DFT results

When orthorhombic iron boride (Fe5B2) (No. 65) is calculated with PBEsol, the electron-phonon resistivity at 300 K along the direction of highest conductivity is 14.91 uOhm cm, the mean spin polarization of the phonon-limited electrical conductivity is 52 %, the unsigned mean current spin polarisation with phonon scattering alone is 52 % and the highest spin polarisation of the phonon-limited conductivity along any direction is 62 %.

We ran r2SCAN on orthorhombic Li-Pd-Ag compound LiPd2Ag3 (No. 65) and found that its electron-phonon resistivity at 300 K along the direction of highest conductivity is 3.41 uOhm cm.

We ran PBEsol on Lu2CoGe6 (C2/m) and found that its electron-phonon resistivity at 300 K along the direction of highest conductivity is 43.14 uOhm cm, its resistivity anisotropy ρ_max/ρ_min is 1.87, its electron-phonon resistivity at 77 K in the Ziman approximation is 9.19 uOhm cm, its relative temperature coefficient of the electron-phonon resistivity, d(ln ρ)/dT, at 300 K is 0.362 % per K, its electron momentum relaxation time at 300 K (Drude model) is 11.3 fs and its plasma frequency (PBEsol) is 2.74 eV.

When rhombohedral titanium aluminum carbide (Ti5Al2C3) (No. 166) is calculated with r2SCAN, the electron-phonon resistivity at 300 K along the direction of highest conductivity is 11.12 uOhm cm.

When hexagonal lithium zinc silicide (Li2ZnSi) (No. 194) is calculated with r2SCAN, the electron-phonon resistivity at 300 K along the direction of highest conductivity is 14.74 uOhm cm.

We ran PBEsol on orthorhombic Sc-Rh-Ga compound Sc3Rh2Ga9 (No. 71) and found that its electron-phonon resistivity at 300 K along the direction of highest conductivity is 31.29 uOhm cm, its resistivity anisotropy ρ_max/ρ_min is 1.89, its electron-phonon resistivity at 77 K in the Ziman approximation is 6.68 uOhm cm, its relative temperature coefficient of the electron-phonon resistivity, d(ln ρ)/dT, at 300 K is 0.361 % per K, its electron momentum relaxation time at 300 K (Drude model) is 12.7 fs and its plasma frequency (PBEsol) is 3.00 eV.

We ran PBEsol on tetragonal Fe-Pd-Pt compound FePd2Pt5 (No. 123) and found that its electron-phonon resistivity at 300 K along the direction of highest conductivity is 11.43 uOhm cm, its mean spin polarization of the phonon-limited electrical conductivity is 43 %, its unsigned mean current spin polarisation with phonon scattering alone is 43 % and its highest spin polarisation of the phonon-limited conductivity along any direction is 44 %.

When hexagonal Ru-Zn compound RuZn5 (No. 189) is calculated with r2SCAN, the electron-phonon resistivity at 300 K along the direction of highest conductivity is 12.11 uOhm cm, the resistivity anisotropy ρ_max/ρ_min is 1.76, the r2SCAN electron-phonon resistivity at 77 K in the Ziman approximation is 3.26 uOhm cm, the phonon-limited temperature coefficient of resistivity α (r2SCAN, 300 K) is 0.349 % per K, the τ_Drude (300 K, r2SCAN) is 8.9 fs and the plasma energy ħω_p (r2SCAN) is 5.68 eV.

We ran r2SCAN on L12 GeNi3 (spin-orbit: if heavy) and found that its electron-phonon resistivity at 300 K along the direction of highest conductivity is 37.27 uOhm cm, its resistivity anisotropy ρ_max/ρ_min is 1.00, its phonon contribution to the resistivity at 77 K from Ziman's formula with the r2SCAN functional and any spin-orbit coupling (SOC) correction is 5.41 uOhm cm, its (1/ρ)(dρ/dT) of the phonon-limited resistivity at 300 K in r2SCAN with any SOC correction is 0.366 % per K, its Drude relaxation time at 300 K (r2SCAN, with any spin-orbit correction) is 36.0 fs and its unscreened free-carrier plasma energy (r2SCAN meta-GGA, any SOC correction included) is 1.91 eV.

When trigonal yttrium zirconium nitride (YZr2N3) (No. 164) is calculated with PBEsol, the electron-phonon resistivity at 300 K along the direction of highest conductivity is 14.72 uOhm cm, the resistivity anisotropy ρ_max/ρ_min is 1.16, the electron-phonon resistivity at 77 K in the Ziman approximation is 1.09 uOhm cm, the relative temperature coefficient of the electron-phonon resistivity, d(ln ρ)/dT, at 300 K is 0.453 % per K, the electron momentum relaxation time at 300 K (Drude model) is 7.9 fs and the plasma frequency (PBEsol) is 6.33 eV.

We ran PBEsol on orthorhombic yttrium cobalt silicide (YCoSi2) (No. 63) and found that its electron-phonon resistivity at 300 K along the direction of highest conductivity is 15.76 uOhm cm, its resistivity anisotropy ρ_max/ρ_min is 4.62, its electron-phonon resistivity at 77 K in the Ziman approximation is 3.36 uOhm cm, its relative temperature coefficient of the electron-phonon resistivity, d(ln ρ)/dT, at 300 K is 0.377 % per K, its electron momentum relaxation time at 300 K (Drude model) is 9.5 fs and its plasma frequency (PBEsol) is 4.63 eV.

We ran r2SCAN on monoclinic yttrium carbide (Y3C) (No. 12) (spin-orbit: if heavy) and found that its electron-phonon resistivity at 300 K along the direction of highest conductivity is 120.93 uOhm cm, its resistivity anisotropy ρ_max/ρ_min is 2.01, its phonon contribution to the resistivity at 77 K from Ziman's formula with the r2SCAN functional and any spin-orbit coupling (SOC) correction is 20.32 uOhm cm, its (1/ρ)(dρ/dT) of the phonon-limited resistivity at 300 K in r2SCAN with any SOC correction is 0.388 % per K, its Drude relaxation time at 300 K (r2SCAN, with any spin-orbit correction) is 6.2 fs and its unscreened free-carrier plasma energy (r2SCAN meta-GGA, any SOC correction included) is 2.26 eV.

When orthorhombic neodymium copper tin germanide (Nd3Cu4Sn2Ge2) (No. 71) is calculated with r2SCAN, the electron-phonon resistivity at 300 K along the direction of highest conductivity is 13.64 uOhm cm.

We ran PBEsol on PrRu3B2 (P6/mmm) and found that its electron-phonon resistivity at 300 K along the direction of highest conductivity is 21.99 uOhm cm, its resistivity anisotropy ρ_max/ρ_min is 1.69, its electron-phonon resistivity at 77 K in the Ziman approximation is 4.95 uOhm cm, its relative temperature coefficient of the electron-phonon resistivity, d(ln ρ)/dT, at 300 K is 0.374 % per K, its electron momentum relaxation time at 300 K (Drude model) is 7.9 fs and its plasma frequency (PBEsol) is 4.53 eV.

When hexagonal B2Ti is calculated with r2SCAN, the electron-phonon resistivity at 300 K along the direction of highest conductivity is 6.21 uOhm cm.

When cubic Mn-Pt-Ga compound Mn3Pt12Ga (No. 229) is calculated with PBEsol, the electron-phonon resistivity at 300 K along the direction of highest conductivity is 12.42 uOhm cm, the mean spin polarization of the phonon-limited electrical conductivity is 45 %, the unsigned mean current spin polarisation with phonon scattering alone is 45 % and the highest spin polarisation of the phonon-limited conductivity along any direction is 45 %.

We ran r2SCAN on tetragonal Ti-Cu-Ga compound Ti4CuGa5 (No. 83) and found that its electron-phonon resistivity at 300 K along the direction of highest conductivity is 42.46 uOhm cm.

When cubic V-Fe compound VFe (No. 227) is calculated with PBEsol, the electron-phonon resistivity at 300 K along the direction of highest conductivity is 16.89 uOhm cm, the mean spin polarization of the phonon-limited electrical conductivity is -37 %, the unsigned mean current spin polarisation with phonon scattering alone is 37 % and the highest spin polarisation of the phonon-limited conductivity along any direction is 37 %.

When Ti5Ge2C3 (R-3m) is calculated with PBEsol, the electron-phonon resistivity at 300 K along the direction of highest conductivity is 11.85 uOhm cm, the resistivity anisotropy ρ_max/ρ_min is 3.97, the electron-phonon resistivity at 77 K in the Ziman approximation is 1.91 uOhm cm, the relative temperature coefficient of the electron-phonon resistivity, d(ln ρ)/dT, at 300 K is 0.412 % per K, the electron momentum relaxation time at 300 K (Drude model) is 20.5 fs and the plasma frequency (PBEsol) is 3.89 eV.

When Sc2ZrTe4 (C2/m) is calculated with PBEsol, the electron-phonon resistivity at 300 K along the direction of highest conductivity is 53.93 uOhm cm, the resistivity anisotropy ρ_max/ρ_min is 1.27, the electron-phonon resistivity at 77 K in the Ziman approximation is 10.89 uOhm cm, the relative temperature coefficient of the electron-phonon resistivity, d(ln ρ)/dT, at 300 K is 0.355 % per K, the electron momentum relaxation time at 300 K (Drude model) is 21.1 fs and the plasma frequency (PBEsol) is 1.96 eV.

When cubic titanium aluminum carbide (Ti3Al3C) (No. 227) is calculated with PBEsol, the electron-phonon resistivity at 300 K along the direction of highest conductivity is 122.08 uOhm cm, the resistivity anisotropy ρ_max/ρ_min is 1.00, the electron-phonon resistivity at 77 K in the Ziman approximation is 12.49 uOhm cm, the relative temperature coefficient of the electron-phonon resistivity, d(ln ρ)/dT, at 300 K is 0.402 % per K, the electron momentum relaxation time at 300 K (Drude model) is 8.9 fs and the plasma frequency (PBEsol) is 2.12 eV.

When rhombohedral Cs-Ag-Cd compound Cs2AgCd (No. 160) is calculated with PBEsol, the electron-phonon resistivity at 300 K along the direction of highest conductivity is 22.38 uOhm cm, the resistivity anisotropy ρ_max/ρ_min is 1.99, the electron-phonon resistivity at 77 K in the Ziman approximation is 6.36 uOhm cm, the relative temperature coefficient of the electron-phonon resistivity, d(ln ρ)/dT, at 300 K is 0.337 % per K, the electron momentum relaxation time at 300 K (Drude model) is 17.1 fs and the plasma frequency (PBEsol) is 3.26 eV.

We ran PBEsol on orthorhombic nickel osmium oxide (NiOsO4) (No. 65) and found that its electron-phonon resistivity at 300 K along the direction of highest conductivity is 30.71 uOhm cm, its mean spin polarization of the phonon-limited electrical conductivity is -7 %, its unsigned mean current spin polarisation with phonon scattering alone is 7 % and its highest spin polarisation of the phonon-limited conductivity along any direction is 65 %.

We ran PBEsol on tetragonal terbium platinum aluminum silicide (Tb2PtAl4Si2) (No. 139) and found that its electron-phonon resistivity at 300 K along the direction of highest conductivity is 17.67 uOhm cm, its resistivity anisotropy ρ_max/ρ_min is 3.98, its electron-phonon resistivity at 77 K in the Ziman approximation is 3.17 uOhm cm, its relative temperature coefficient of the electron-phonon resistivity, d(ln ρ)/dT, at 300 K is 0.379 % per K, its electron momentum relaxation time at 300 K (Drude model) is 13.0 fs and its plasma frequency (PBEsol) is 4.00 eV.

When trigonal Y-Mg-Ag compound Y2MgAg3 (No. 164) is calculated with PBEsol, the electron-phonon resistivity at 300 K along the direction of highest conductivity is 58.89 uOhm cm, the resistivity anisotropy ρ_max/ρ_min is 1.23, the electron-phonon resistivity at 77 K in the Ziman approximation is 15.30 uOhm cm, the relative temperature coefficient of the electron-phonon resistivity, d(ln ρ)/dT, at 300 K is 0.341 % per K, the electron momentum relaxation time at 300 K (Drude model) is 6.3 fs and the plasma frequency (PBEsol) is 3.39 eV.

We ran PBEsol on orthorhombic strontium calcium silicide (SrCa3Si4) (No. 25) and found that its electron-phonon resistivity at 300 K along the direction of highest conductivity is 25.91 uOhm cm, its resistivity anisotropy ρ_max/ρ_min is 3.29, its electron-phonon resistivity at 77 K in the Ziman approximation is 4.58 uOhm cm, its relative temperature coefficient of the electron-phonon resistivity, d(ln ρ)/dT, at 300 K is 0.386 % per K, its electron momentum relaxation time at 300 K (Drude model) is 16.6 fs and its plasma frequency (PBEsol) is 2.69 eV.

When tetragonal AsCa4Si (No. 123) is calculated with r2SCAN, the electron-phonon resistivity at 300 K along the direction of highest conductivity is 50.99 uOhm cm.

When tetragonal Ba-Mg-Sn compound BaMg2Sn2 (No. 129) is calculated with PBEsol, the electron-phonon resistivity at 300 K along the direction of highest conductivity is 34.14 uOhm cm, the resistivity anisotropy ρ_max/ρ_min is 11.86, the electron-phonon resistivity at 77 K in the Ziman approximation is 10.73 uOhm cm, the relative temperature coefficient of the electron-phonon resistivity, d(ln ρ)/dT, at 300 K is 0.343 % per K, the electron momentum relaxation time at 300 K (Drude model) is 10.1 fs and the plasma frequency (PBEsol) is 3.15 eV.

We ran PBEsol on Ba2CuGeSi2 (Fmmm) and found that its electron-phonon resistivity at 300 K along the direction of highest conductivity is 81.96 uOhm cm, its resistivity anisotropy ρ_max/ρ_min is 3.05, its electron-phonon resistivity at 77 K in the Ziman approximation is 24.06 uOhm cm, its relative temperature coefficient of the electron-phonon resistivity, d(ln ρ)/dT, at 300 K is 0.361 % per K, its electron momentum relaxation time at 300 K (Drude model) is 14.6 fs and its plasma frequency (PBEsol) is 1.53 eV.

We ran r2SCAN on rhombohedral yttrium indium selenide (Y4InSe3) (No. 166) (spin-orbit: if heavy) and found that its electron-phonon resistivity at 300 K along the direction of highest conductivity is 64.83 uOhm cm, its resistivity anisotropy ρ_max/ρ_min is 1.15, its phonon contribution to the resistivity at 77 K from Ziman's formula with the r2SCAN functional and any spin-orbit coupling (SOC) correction is 14.88 uOhm cm, its (1/ρ)(dρ/dT) of the phonon-limited resistivity at 300 K in r2SCAN with any SOC correction is 0.345 % per K, its Drude relaxation time at 300 K (r2SCAN, with any spin-orbit correction) is 5.2 fs and its unscreened free-carrier plasma energy (r2SCAN meta-GGA, any SOC correction included) is 3.64 eV.

We ran r2SCAN on tetragonal Sr-Ca-Zn compound SrCaZn (No. 129) and found that its electron-phonon resistivity at 300 K along the direction of highest conductivity is 25.13 uOhm cm.

We ran PBEsol on trigonal Ge2Se3 (No. 164) and found that its electron-phonon resistivity at 300 K along the direction of highest conductivity is 40.43 uOhm cm, its resistivity anisotropy ρ_max/ρ_min is 1.17, its electron-phonon resistivity at 77 K in the Ziman approximation is 8.37 uOhm cm, its relative temperature coefficient of the electron-phonon resistivity, d(ln ρ)/dT, at 300 K is 0.348 % per K, its electron momentum relaxation time at 300 K (Drude model) is 5.6 fs and its plasma frequency (PBEsol) is 4.51 eV.